Calculated properties

At the r²SCAN level, CaBi2Te4 [R-3m] shows a magnetic moment of 0.0 μB/atom.
At the r²SCAN+rVV10 level, Ba2IrZn [R3m] shows a magnetic moment of 0.0 μB/atom.
At the r²SCAN+rVV10 level, Sn1 Te1 [Cmcm] shows a magnetic moment of 0.0 μB/atom.
At the r²SCAN level, Al3 Ta1 Ti4 [P4/mmm] (remark: the magnetic order is undecided) shows a magnetic moment of 0.0 μB/atom.
At the vdW-DF3-opt2 level, Ag1 Cd2 Rb1 [R3m] shows a magnetic moment of 0.0 μB/atom.
At the r²SCAN level, O4 Ti1 Zn2 [Imma] shows a magnetic moment of 0.0 μB/atom.
According to r²SCAN, BaZnSb2 [I4/mmm] has a magnetic moment of 0.0 μB/atom.
At the r²SCAN level, As3 Cu2 Gd2 O1 [P21/m] (remark: the magnetic order is undecided) shows a magnetic moment of 0.0 μB/atom.